Computed values

C (carbon) (space group R3̄m), atomically thin sheet, N = 2 layers
functional: DFT (LDA)
work function: 4.57 eV
observed: C (graphene): work function 4.5 eV (monolayer, undoped)